At the PET-MAD-S 1.6 (machine-learned potential) level, AuPtTi (I4mm, No. 107) (remark: without LO-TO splitting) shows a highest optical phonon frequency at Γ of 212 cm-1. At the PBEsol level, AlHf6As2 (P-62m, No. 189) (remark: without LO-TO splitting) shows a highest optical phonon frequency at Γ of 445 cm-1.